First-principles data

When the gallium–germanium complex (Ga_Zr–Ge_Zr) in baddeleyite (zirconium dioxide) is calculated with HSE06 (remark: shallow levels aren't counted), the minimum stable defect charge q is -3 e. We ran r²SCAN with HSE06 band edges on titanium incorporated on the tantalum sublattice (Ti_Ta) in anosovite-type tantalum(V) nitride (Wyckoff 4c, x = 0, y = 0.2, z = 0.25, at equilibrium with the competing phases the host would decompose into) and found that its E_f(q = +3, EF = E_VBM) is -0.52 eV, its E_f(q = +2, EF = E_VBM) is 0.57 eV, its E_f(q = +1, EF = E_VBM) is 1.92 eV, its E_f(q = -1, EF = E_VBM) is 2.90 eV and its E_f(q = -2, EF = E_VBM) is 5.58 eV.